## CuAl4 [I4/mmm], Ge substituting for Al (next to 8 Al and 4 Cu), 25% Ge
r²SCAN+D3(BJ) results
DOS within ~0.4 eV of E_F: 0.367 states/eV per atom